crystal, system, theory, remark, isotropic ¹⁹⁷Au hyperfine coupling a [MHz], axial ¹⁹⁷Au hyperfine coupling b (A∥ = a + 2b) [MHz]
Si, "Au-N pair (Au_Si–N_Si), charge -1, spin 1/2, about Cs symmetry, nucleus: Au with 3 Si at 2.36 to 2.38 Å, part of the defect and with the most spin", HSE06 hybrid DFT, "transition-metal guests' couplings missed their lab check; the orbital term is left out, and may be large", -45.1, 20.5